Computed values

| crystal | space group | system | functional | remark | formation energy [eV/atom] |
|---|---|---|---|---|---|
| CoCuAl2 | P4/mmm | - | PET-OMat-S (machine-learned potential) | - | -0.41 |
| Ta2Nb2Si3Ge | Pm | - | r2SCAN meta-GGA | doubtful: it includes the strain energy of another functional's geometry | -0.26 |
| NiPdGeSi | Pm | 1 + 1 superlattice | PET-OMat-S (machine-learned potential) | - | -0.40 |
| TaMo2 | Fmmm | - | rVV10 | doubtful: it includes the strain energy of another functional's geometry | -0.08 |
| Hf2TiCrN4 | P-3m1 | 1 + 1 superlattice | r2SCAN meta-GGA | doubtful: it includes the strain energy of another functional's geometry | -1.41 |
| ordered W0.5Mo0.5Ru3 | P-6m2 | - | SevenNet-0 (machine-learned potential) | - | -0.14 |
| LaPtGe | I41md | - | PET-OMat-S (machine-learned potential) | - | -1.09 |
| K2SeBr3Cl3 | R-3m | 2 + 2 superlattice | MACE-MPA-0 (machine-learned potential) | - | -1.14 |
| Sn2Pb2Se2TeS | P4/mmm | 2 + 2 superlattice | PET-OMat-S (machine-learned potential) | - | -0.42 |
| ordered Cd0.5Zn0.5O | P-4m2 | - | MACE-MPA-0 (machine-learned potential) | - | -1.33 |
| In2AlGaSb4 | Pm | 2 + 2 superlattice | PET-OMAD-S (machine-learned potential) | - | -0.08 |
| HfZrNbNiSi4 | Pm | 1 + 1 superlattice | DFT (PBE) | - | -0.56 |
| YLuO3 | P-3m1 | 4 + 4 superlattice | MACE-MPA-0 (machine-learned potential) | - | -3.70 |
| MoWGe2Si2 | C2/m | 2 + 2 superlattice | DFT-LDA | - | -0.30 |
| LaYBr3Cl3 | P3 | 2 + 2 superlattice | MACE-MPA-0 (machine-learned potential) | - | -2.28 |
| Hf2SiGeO8 | Cmmm | 1 + 1 superlattice | DFT (PBEsol) | - | -2.86 |
| PdPtGeSi | P21 | 2 + 2 superlattice | DFT (PBE) | - | -0.53 |
| ScInAlN3 | P3m1 | - | DFT (PBE) | doubtful: it includes the strain energy of another functional's geometry | -0.83 |
| cubic CsSnBr3 | Pm-3m | - | PET-MAD-S 1.6 (machine-learned potential) | - | -1.48 |
| ThAu | Cmcm | - | DFT (PBEsol) | - | -0.61 |
| ordered Ta0.5Nb0.5N | P-6m2 | - | PET-MAD-S 1.6 (machine-learned potential) | - | -1.37 |
| HfCoNi | P-4m2 | 2 + 2 superlattice | optB88-vdW | doubtful: it includes the strain energy of another functional's geometry | -0.44 |
| WMoSe4 | P-6m2 | - | DFT-LDA | doubtful: it includes the strain energy of another functional's geometry | -0.66 |
| ordered NiGe0.5Si0.5 | Pmn21 | - | DFT (PBEsol) | doubtful: it includes the strain energy of another functional's geometry | -0.47 |